Simulation summary

tetragonal Pb4HgSeTe4 (I4/mmm, #139) by SCAN -> formation energy from the elements -0.31 eV/atom